dissociation of adsorbed Ta(NH$_{2}$)(HI)I to adsorbed Ta(NH$_{2}$)I and HI on N-terminated ε-TaN(10$\bar{1}$1) by RPBE//rev-vdW-DF2 (remark: only an estimate, as no saddle converged) -> activation energy (E$_{a}$) relative to the adsorbed reactant state 0.33 eV
adsorbate-free W(110) surface, ordered monolayer of the thiol C10H5F17S (R-SH → RS* + ½ H2, R = 1H,1H,2H,2H-perfluorodecyl), 2.36 molecules per nm², 1 per cell by rev-vdW-DF2 (remark: this kind of calculation missed its lab check; such tilts were far too large) -> polar angle of the tail axis measured from the substrate normal 55 degrees
surface reaction AlHI_ads → AlH_ads + I_ads on single-crystal Mo(110) by rev-vdW-DF2 (remark: this method puts whole depositions too far uphill; an adsorbate has partly split) -> energy change of the surface reaction, each species adsorbed on its own -0.34 eV
gas-phase fragmentation of precursor ion Mo(CO)$_{2}$⁺ to product ion Mo(CO)⁺ and neutral CO by ωB97M-V//ωB97X-D3(BJ) (remark: not checked against measurements) -> ΔE$_{diss}$(0 K) 1.10 eV
reaction cyclo[CH2CH2CH2CH2CH2CH2]* → cyclo[CH2CH2CH2CH2CH2CH]* + H* on Si-terminated hexagonal MoSi2(10-11) by harmonic transition-state theory on optB88-vdW//rev-vdW-DF2 (remark: the same calculation in rev-vdW-DF2 missed its lab check on barriers) -> log₁₀ of the forward rate constant k$_{f}$ (s⁻¹) at 200 °C -3.8, log₁₀ of the forward rate constant k$_{f}$ (s⁻¹) at 300 °C -1.0, log₁₀ of the forward rate constant k$_{f}$ (s⁻¹) at 400 °C 0.9, log10 of the backward rate constant in site⁻¹ s⁻¹ at 300 °C and unit coverages -2.5, log10 of the reactive sticking coefficient at 300 °C -11.4
rearranged surface-fluorinated wz-ZnO(10$\bar{1}$0) slab bearing F, with HF adsorbed at an areal density of 0.7 nm⁻², 1.34 nm² cell by HSE06//r²SCAN+rVV10 (remark: a rebuilt layer, which a real surface needn't reach) -> shift of the vacuum level from the unmodified surface, relative to the potential deep in the slab -0.35 eV
initially bare β-Si3N4(10-10), after replacing 2.3 N per nm² by 3 Cl each, 1.32 nm² cell by r²SCAN+rVV10 (remark: a rebuilt layer, which a real surface needn't reach) -> mean net atomic charge (Bader) before modification, surface Si that gains 1 added Cl neighbours 3.15 e, q_Si from Bader analysis, averaged over surface Si with 1 bonded added Cl, after modification 3.17 e, average initial length of the Si–N back bonds left unbroken by the modification, for surface Si atoms that bond to 1 added Cl 1.727 Å, post-modification average Si–N back-bond distance (unbroken bonds) at surface Si sites with 1 added Cl 1.707 Å
reaction Ti(CH3CH(CH3)OH)(CH3CH(CH3)O)(NH)* → Ti(CH3CH(CH3)O)(NH)* + CH3CH(CH3)OH* on N/Ti-terminated TiN(100) by harmonic transition-state theory on r²SCAN+rVV10//rev-vdW-DF2 (remark: the same calculation in rev-vdW-DF2 missed its lab check on barriers; a lower minimum than the products' lies just after the saddle) -> log10 of the backward rate constant in site⁻¹ s⁻¹ at 300 °C and unit coverages 11.6
gaseous SiH3(CH2tBu) by PBE0-D3(BJ) -> d_Si-H (central atom-ligand bond) 1.488 Å, d_Si-C (central atom-ligand bond) 1.881 Å, IAO atomic charge at the Si center 0.62 e, Bader charge of the central Si atom 2.71 e
hydrogen interstitial defect in amorphous In-Ga-Zn oxide of metal composition In:Ga:Zn = 2:2:1, 168-atom sample no. 7 by HSE06 (relaxed in HSE06) (remark: a learned potential made the glass; the activation energy is too high, to judge by measurements) -> E$_{m}$ (long-range, from the deepest site), q = +1 1.32 eV
the gas-phase silylation WCl5 + Si2H6 → W(SiH3)Cl4 + SiH3Cl by ωB97X-D3(BJ) -> internuclear separation of the reacting W–Cl bond in the first reactant 2.30 Å, Mayer bond order in reactant 1 of the W–Cl bond involved in the reaction 1.10, q(W) (Hirshfeld, reactant 1) 0.51 e, second-reactant Si-Si bond length for the bond that reacts 2.33 Å, Si-Si Mayer bond order (reacting bond, second reactant) 0.95, q$_{Hirshfeld}$(Si) at the reaction site in reactant 2 0.2 e
gaseous RuH(O)3(BH2O) by ωB97X-D3(BJ) (remark: a species has a lower, rearranged form) -> dipole moment 1.22 D
otherwise Cl-covered Si(001)-2×1, reaction C2H2(g) → C2H2* (addition to dangling bonds; one C atom bonds to each site) at the two atoms of one dimer (bare Ge and bare Ge), 2.36 nm² cell by r²SCAN+rVV10 -> TS bond distance C-Ge, shorter of the two bonds formed in the reaction 2.10 Å, TS bond distance C-Ge, longer of the two bonds formed in the reaction 2.97 Å, ν$_{i}$(TS), lower bound 194 cm⁻¹
m-HfO$_{2}$, Hf-site Ni (Ni$_{Hf}$), net spin 1 μB at charge +1 and 2 μB at charge 0 by HISS (remark: the same atoms are lower as another defect; the spin is unsure; such values missed their lab check) -> E$_{rel}$ (q = +1, from the q = 0 geometry) 1.12 eV, Huang–Rhys factor on the q = +1 potential energy surface, starting from the q = 0 structure 22, effective phonon energy at charge +1, +1/0 configuration coordinate 44 meV, E$_{rel}$ (q = 0, from the q = +1 geometry) 1.35 eV, Huang–Rhys factor on the q = 0 potential energy surface, starting from the q = +1 structure 30, effective phonon energy at charge 0, +1/0 configuration coordinate 40 meV
hydroxylated In$_{2}$O$_{3}$ (bixbyite) (111), 3.4 bridging OH/nm^2, reaction O-H* + InCp → O-In* + CpH (first ligand exchange), 1.78 nm² cell by HSE06-D3(BJ)//r²SCAN+rVV10 (remark: not checked against measurements; its electronic state is in doubt) -> precursor-state adsorption energy before reaction (negative = bound) -1.19 eV
gaseous RuOF4⁻, doublet, anion of: tetrafluorooxoruthenium by ωB97X-D3(BJ) (remark: a ground state's spin is unsure) -> minimum stockholder (Hirshfeld) spin population at an individual F atom 0.00, highest Hirshfeld atomic spin density on any F atom 0.04
surface reaction Cu(CH$_{3}$CH(CH$_{2}$)NC(CH$_{3}$)NCH(CH$_{3}$)CH$_{3}$)(ads) → Cu(ads) + CH$_{3}$CH(CH$_{2}$)NC(CH$_{3}$)NCH(CH$_{3}$)CH$_{3}$(ads) on θ-CuAl$_{2}$(001), Al-terminated by harmonic transition-state theory on optB88-vdW//rev-vdW-DF2 (remark: the same calculation in rev-vdW-DF2 missed its lab check on barriers; the surface itself rearranges; the saddle has no imaginary mode on a rigid slab) -> log10 of the backward rate constant in site⁻¹ s⁻¹ at 300 °C and unit coverages 6.0
amorphous In-Ga-Zn oxide (In:Ga:Zn = 1:1:4), Zn atom (bonded to 4 O; 3.80 Å from the defect) at an O vacancy holding one H (charge -1; as H on metal; the missing O was bonded to 1 Ga and 3 Zn; nearest metals Ga at 1.7 Å, Zn at 2.0 Å, Zn at 2.5 Å, Zn at 2.6 Å and Zn at 3.3 Å) by DFT (r2SCAN) (remark: not checked against measurements; a learned potential made the glass; it may ionize in a larger cell; metals trap two of the electrons, and in HSE06 such forms are almost never as stable as charge +1; includes a lasting rearrangement of the glass; without the cell's charged background, about 0.2 eV higher per unit of positive charge; with the core hole its sign may differ) -> Zn 1s binding energy shift without final-state effects, relative to the Zn average in the defect-free film -0.04 eV, ΔE$_{B}$(Zn 1s, initial state) with respect to the same site in the defect-free cell -0.08 eV
Ti [P6$_{3}$/mmc], N atoms dispersed at random in the lattice interstices, 3.1 per 100 lattice sites by DFT (PBEsol) -> typical N–N nearest-neighbor distance 4.89 Å, typical separation of N from its nearest Ti neighbour 2.04 Å, typical Ti–Ti nearest-neighbor distance 2.83 Å
WCl$_{5}$ [C2/m] by RPBE//rev-vdW-DF2 (remark: not checked against measurements; open d shells are described poorly without a U) -> heat of formation -0.76 eV/atom; vs observed: formation enthalpy -514.2 kJ/mol (monoclinic, 298 K)
B1-SrO/B1-BaO (110) superlattice, 1 and 1 cation planes in turn, stress-free, space group P4mm, pseudocubic axes a ≤ b by PBEsol on r²SCAN+rVV10 geometries (remark: this method missed its lab check) -> optical relative permittivity parallel to a 4.08, ε$_{∞}$ (E ∥ b) 4.08, electronic (ion-clamped) permittivity along c 4.08
bare Al$_{2}$O$_{3}$(0001) (α phase), reaction MoCl5 → MoCl4* + Cl* (dissociative adsorption), 1.37 nm² cell by ωB97M-V//r²SCAN+rVV10 (remark: not checked against measurements) -> precursor-state adsorption energy before reaction (negative = bound) -3.20 eV
monolayer H-MoTe2 on a polar monolayer of α-In2Se3-type Ga2S3, 1×1 on 1×1 cells, the polar layer strained to fit, the polar layer's dipole away from H-MoTe2, which lies on its sixfold side by rev-vdW-DF2 (remark: not checked against measurements) -> valence band maximum with respect to the top-surface vacuum level -5.108 eV, E$_{CBM}$ w.r.t. the vacuum above the top surface -4.837 eV
the aqueous equilibrium [In(H2O)6]³⁺ + NH2OH ⇌ [In(NH2OH)(H2O)5]³⁺ + H2O, ligand, in any protonation state: hydroxylamine by ωB97M-V/SMD//B3LYP-D4 with no outer waters (remark: this method missed its lab check; the method's mean absolute error on like measurements is 8.1 log units) -> log K for binding at 25 °C 3.3, standard Gibbs free energy change for the reaction at 25 °C -19.1 kJ mol⁻¹